Simulation summary

Formula; Case; Functional; Remark; Thermochemical threshold energy at 0 K [eV]
gas-phase dissociative ionization e⁻ + CuCp(thf) → Cu(thf) + Cp⁺ + 2 e⁻; thf: tetrahydrofuran; ωB97M-V//ωB97X-D3(BJ); not checked against measurements; 11.45
gas-phase ion-pair formation e⁻ + SiCl2(PMe3) → SiCl2⁻ + PMe3⁺ + e⁻; -; r2SCAN-D4//ωB97X-D3(BJ); not checked against measurements; 7.39